Q: What does ensemble Monte Carlo (on r2SCAN's valleys corrected by HSE06) give for ordered Ga0.75Al0.25P (I-42m)?
A: The drift velocity of electrons in an electric field of 100 kV/cm is 1.01 10⁷ cm/s.